crystal, space group, case, theory, remark, result
Sn2CuO3, Pmmn, -, r2SCAN+D3(BJ), -, N(E) within ~0.4 eV of EF 0.316 states/eV per atom
ordered Ta1.5Nb1.5W, Imm2, under an applied pressure of 12 GPa, r²SCAN, -, N(E) within ~0.2 eV of EF 0.957 states/eV per atom
KPbBr3 (potassium lead tribromide), R-3c, -, DD-RSH-CAM, -, theoretical E_gap 3.88 eV
Mn4GaC2As, P-6m2, at 4.5 GPa, MACE-MPA-0 (machine-learned potential), -, cell volume per atom 10.5 Å^3/atom
C14H8Se2, Pbca, under an applied pressure of 4 GPa, r2SCAN+rVV10, -, me* 1.39 m0
BrI, Cmcm, under biaxial strain of -1% in the (001) plane, r2SCAN+D3(BJ), doubtful, harmonic mean of the directional hole effective masses 1.347 m0
Ge2MnSe4, C2/m, magnetic moments in a 120° spiral, GGA-PBEsol, -, net spin moment 0.00 μB per atom
ScInAl2N4, P4/mmm, -, GGA-PBEsol, without LO-TO splitting, highest Γ-point phonon frequency 656 cm⁻¹